Calculated properties

According to CCSD(T) embedded in RPA+, Ag migration by the interstitial mechanism in SiC (3C, charge +1) (remark: this method missed its lab check) has an activation energy for 3D migration of 1.27 eV.